First-principles data

HfO2, (001)-oriented film, with a thickness of about 13 Å by HSE06@PBE → EA 1.76 eV